Simulation summary

When the reaction Mg(C5H5)2(g) + NH2* → NH(MgC5H5)* + C5H6(g) (exchange with a surface group; the two bonds swap partners) at a surface Ga atom on otherwise clean Al0.25Ga0.75N(10-10) surface (H on an adjacent N, 1.29 nm² surface cell) is calculated with r²SCAN+rVV10 (remark: crowded by its periodic images; one random arrangement of the alloy; the saddle covers only a later part of the step), the transition-state interatomic distance of the Mg–N bond made in the reaction is 2.02 angstrom, the transition-state interatomic distance of the C–H bond made in the reaction is 1.20 angstrom, the length of the shortest of 5 scissile Mg–C bonds in the TS geometry is 3.16 angstrom, the length of the longest of 5 scissile Mg–C bonds in the TS geometry is 3.91 angstrom, the transition-state interatomic distance of the N–H bond broken in the reaction is 1.72 angstrom and the lower bound on ν‡ (imaginary mode, absolute value) is 264 cm^-1.